orthorhombic Cd2BeTe3 in Imm2, no. 44, interstitial H atom (H_i); r2SCAN, against HSE06's band edges; donor level below the CBM 1.16 eV; H_i acceptor level above the VBM 0.90 eV; ionisation energy of the defect's deepest level with respect to the closer band edge 0.90 eV